Formula  Functional  Remark  Re-Cl internuclear distance to the outgoing ligand in the undissociated reactant [Å]  Summed Wiberg-Mayer bond order to the departing ligand  Relaxed force constant of the bond that breaks [N/m]  net Bader charge on the leaving group in the reactant [e]  Bond snapping energy (electronic, unrelaxed fragments) [kJ mol⁻¹]
the gas-phase reaction ReCl(CO)5 → Re(CO)5 + Cl  PBE0-D3(BJ)  -  2.458  0.41  176  -0.62  358
gas-phase reaction ReCl → Re + Cl  PBE0-D3(BJ)  a ground state's spin is unsure  2.178  1.15  315  -0.47  311